According to DFT (r2SCAN), cubic Laves phase YNi2 has a spectrally averaged (700–1350 nm) volume-normalised absorption of a small nanosphere in water of 4.2 μm² per μm³ and a spectrally averaged (400–700 nm) volume-normalised absorption of a small nanosphere in water of 14.8 μm² per μm³.

According to DFT (r2SCAN), CuSb2 (space group Pa-3) has a spectrally averaged (700–1350 nm) volume-normalised absorption of a small nanosphere in water of 2.4 μm² per μm³ and a spectrally averaged (400–700 nm) volume-normalised absorption of a small nanosphere in water of 9.4 μm² per μm³.

According to DFT (r2SCAN), NiPt2Zn3Sn3 (space group I-4m2) has a spectrally averaged (700–1350 nm) volume-normalised absorption of a small nanosphere in water of 2.2 μm² per μm³ and a spectrally averaged (400–700 nm) volume-normalised absorption of a small nanosphere in water of 25.4 μm² per μm³.

According to DFT (r2SCAN), YRu2Si2 (space group I4/mmm) has a spectrally averaged (700–1350 nm) volume-normalised absorption of a small nanosphere in water of 8.4 μm² per μm³ and a spectrally averaged (400–700 nm) volume-normalised absorption of a small nanosphere in water of 18.0 μm² per μm³.

According to DFT (r2SCAN), AuSb8 (space group P-3m1) has a spectrally averaged (700–1350 nm) volume-normalised absorption of a small nanosphere in water of 1.6 μm² per μm³ and a spectrally averaged (400–700 nm) volume-normalised absorption of a small nanosphere in water of 6.0 μm² per μm³.

According to r²SCAN+rVV10, NaSb7Te2 (space group R-3m) has a spectrally averaged (700–1350 nm) volume-normalised absorption of a small nanosphere in water of 1.6 μm² per μm³ and a spectrally averaged (400–700 nm) volume-normalised absorption of a small nanosphere in water of 5.1 μm² per μm³.

At the DFT-PBEsol level, Lu2NiRu (space group Fm-3m) (wavelength: 633, thickness: 10) shows a spectrally averaged (700–1350 nm) volume-normalised absorption of a small nanosphere in water of 6.3 μm² per μm³ and an imaginary part of the interband dielectric function averaged over 800–2500 nm of 40.6.

According to r²SCAN+rVV10, PtSbTe (space group P213) has a spectrally averaged (700–1350 nm) volume-normalised absorption of a small nanosphere in water of 7.6 μm² per μm³ and a spectrally averaged (400–700 nm) volume-normalised absorption of a small nanosphere in water of 10.1 μm² per μm³.